Calculations on C15H14AuCl2NS2 (C2/c) with r2SCAN+rVV10 yield an average QTAIM charge of N of -1.26 e, an average QTAIM charge of H of 0.06 e, an average QTAIM charge of Au of 0.62 e, an average QTAIM charge of C of 0.04 e, an average QTAIM charge of S of 0.12 e and an average QTAIM charge of Cl of -0.48 e.

With DFT-r2SCAN, we obtain for MgPt7In2P2 (I4/mmm) an average QTAIM charge of Mg of 1.67 e, an average QTAIM charge of Pt of -0.57 e, an average QTAIM charge of In of 0.81 e and an average QTAIM charge of P of 0.37 e.